{"compound": "TiTe4", "space_group": "P4/mcc", "method": "WC", "average DOS within approximately ±0.2 eV of the Fermi level [states/eV per atom]": 0.350}
{"compound": "BiSbSe3", "space_group": "Pmn2_1", "system": "sheet, 1 layer", "method": "HSE06+D3(BJ)", "electron band mass [m_e]": 0.15}
{"compound": "ThZrTiO6 (010) surface", "space_group": "Cm", "system": "7.8 Å film", "method": "r²SCAN", "conduction band minimum below the vacuum level [eV]": 2.7}
{"compound": "Ba2IrO4", "space_group": "I4/mmm", "system": "K substituting for Ba, 1 in 10", "method": "BEEF-vdW", "remark": "doubtful: it includes the strain energy of another functional's geometry", "substitutional energy [eV]": 2.8}
{"compound": "Hf3S4Se2", "system": "vanadium substituting for Hf in a sheet, 1 in 12", "method": "HSE06", "theoretical electronic gap between occupied and empty levels [eV]": 1.140, "total spin magnetic moment of the cell [Bohr magnetons]": 1, "maximum atom-resolved spin moment [Bohr magnetons]": 1.055}
{"compound": "TaWCo9Cu", "space_group": "R3m", "system": "Ti substituting for Ta, 1 in 4", "method": "r²SCAN", "remark": "doubtful", "lattice parameter along the a axis [Å]": 5.066, "unit cell dimension c [Å]": 18.58, "mean dopant–neighbour distance over the 12 closest atoms [Å]": 2.537, "relative change in mean atomic volume [%]": -0.327}
{"compound": "TaCo3", "space_group": "I4/mmm", "system": "Ni substituting for Co (site 3 of 3), 1 in 24", "method": "r2SCAN+rVV10", "average DOS within approximately ±0.4 eV of the Fermi level [states/eV per atom]": 1.042}
{"compound": "Ta3TiVC5", "space_group": "I4mm", "system": "neutral Ta vacancy (site 3 of 3), 50-atom cell, from the pure elements", "method": "PBEsol", "energy of formation [eV]": 4.8}
{"compound": "rhombohedral BiAlO3", "space_group": "R3c", "system": "Cr substituting for Bi, 1 in 8", "method": "r2SCAN-L", "total spin magnetic moment of the cell [Bohr magnetons]": 3, "maximum atom-resolved spin moment [Bohr magnetons]": 2.838}
{"compound": "In5N2PAs2", "space_group": "Cm", "system": "neutral Cu interstitial defect, 30-atom cell, from the pure elements", "method": "LDA", "remark": "doubtful: it includes the strain energy of another functional's geometry", "energy of formation [eV]": 0.5}
{"compound": "Pb3S2Se", "space_group": "Immm", "method": "PBEsol", "V/N [Å³ per atom]": 27}
{"compound": "Hf4ZrBN4", "space_group": "I4/m", "method": "PET-MAD-S 1.6 (machine-learned potential)", "V/N [Å³ per atom]": 12}
{"compound": "Mg4SnSeS2Te2", "space_group": "Pm", "method": "SevenNet-0 (machine-learned potential)", "V/N [Å³ per atom]": 23}
{"compound": "NaBTiO4", "space_group": "I-4", "method": "r²SCAN", "V/N [Å³ per atom]": 13}
{"compound": "Ti3VAl2C2", "space_group": "P-3m1", "method": "HSE06", "formation enthalpy [eV/atom]": -0.8}
{"compound": "HfNbC", "space_group": "Cm", "method": "PET-OMat-S (machine-learned potential)", "remark": "doubtful: the cell is unstable against strain in DFT", "Voigt–Reuss–Hill shear modulus [GPa]": 65.55, "E_VRH [GPa]": 173.5, "Poisson's ratio νH in the Hill approximation": 0.323, "polycrystalline longitudinal sound velocity [km s⁻¹]": 4.948, "transverse sound velocity vt of the polycrystalline aggregate [km s⁻¹]": 2.530, "Debye temperature from elastic wave velocities [K]": 339.8}
{"compound": "WMo3S6Se2", "space_group": "Imm2", "system": "neutral H interstitial defect, 24-atom cell", "method": "r2SCAN+D3(BJ)", "maximum change in position of a host atom [Å]": 0.077}
{"compound": "ZrTi2N2O3", "space_group": "C2/m", "system": "C substituting for N (next to 4 Ti), 1 in 12", "method": "HSE06", "lattice parameter along the a axis [Å]": 10.16, "lattice parameter b [Å]": 3.920, "unit cell dimension c [Å]": 9.943, "mean dopant–neighbour distance over the 4 closest atoms [Å]": 2.106, "relative change in mean atomic volume [%]": 0.373}
{"compound": "MoCoNi2Si5", "space_group": "Imm2", "method": "r²SCAN", "V/N [Å³ per atom]": 13}
{"compound": "W2Co3Ni3 (10-10) surface", "space_group": "R32", "system": "5.8 Å film", "method": "WC", "average DOS within approximately ±0.2 eV of the Fermi level [states/eV per atom]": 1.372, "spin polarisation of the electronic states near the Fermi level [%]": -20.63, "maximum atom-resolved spin moment [Bohr magnetons]": 1.692}
{"compound": "ilmenite nickel titanium trioxide", "space_group": "R-3", "system": "vanadium substituting for Ni, 1 in 8", "method": "BEEF-vdW", "remark": "doubtful: the moment doesn't fit the electron count, so bands are partly filled on this k-mesh", "total spin magnetic moment of the cell [Bohr magnetons]": 16.03, "maximum atom-resolved spin moment [Bohr magnetons]": 2.063}
{"compound": "Mg3Pt2PdGa3 (10-10) surface", "space_group": "P-62m", "system": "6.0 Å film", "method": "PBEsol", "remark": "doubtful", "average DOS within approximately ±0.2 eV of the Fermi level [states/eV per atom]": 0.550}
{"compound": "Ba4PdAu (001) surface", "space_group": "C2/c", "system": "6.4 Å film", "method": "HSE06", "remark": "doubtful: it includes the strain energy of another functional's geometry", "surface energy [J m⁻²]": 0.3}
{"compound": "Zn6S5Se", "space_group": "C222", "system": "Ag substituting for Zn (next to 4 S), 1 in 12", "method": "r²SCAN", "lattice parameter along the a axis [Å]": 5.424, "lattice parameter b [Å]": 16.52, "unit cell dimension c [Å]": 5.439, "mean dopant–neighbour distance over the 4 closest atoms [Å]": 2.479, "relative change in mean atomic volume [%]": 1.215}
{"compound": "Ge2Te3", "space_group": "R-3m", "method": "LDA", "average DOS within approximately ±0.2 eV of the Fermi level [states/eV per atom]": 0.553}
{"compound": "Ba5Sn2Bi", "space_group": "I4/mcm", "system": "neutral Bi vacancy, 32-atom cell, from the pure elements", "method": "r2SCAN+SOC", "remark": "doubtful: it includes the strain energy of another functional's geometry", "energy of formation [eV]": 3.5}
{"compound": "GaAl5Sb6", "space_group": "Pmm2", "system": "neutral Ga-on-Sb antisite (site 1 of 4), 48-atom cell", "method": "LDA", "maximum atom-resolved spin moment [Bohr magnetons]": 0.000}
{"compound": "Sr2AgB2S6", "space_group": "C2/m", "method": "HSE06", "theoretical band-gap energy [eV]": 0.0}
{"compound": "YScAg4", "space_group": "Cmmm", "method": "r2SCAN+rVV10", "average DOS within approximately ±0.2 eV of the Fermi level [states/eV per atom]": 0.381}
{"compound": "Pd5Se2", "space_group": "P-1", "system": "S substituting for Se, 1 in 8", "method": "HSE06", "average DOS within approximately ±0.4 eV of the Fermi level [states/eV per atom]": 0.410}
{"compound": "V3GaN", "space_group": "Cmcm", "system": "neutral vanadium vacancy (site 1 of 2), 30-atom cell, from the pure elements", "method": "r²SCAN", "energy of formation [eV]": 2.2}
{"compound": "La5Zn2Te", "space_group": "I4/mcm", "system": "neutral Zn-on-Te antisite, 32-atom cell, from the pure elements", "method": "PET-OMat-S (machine-learned potential)", "energy of formation [eV]": 2.7}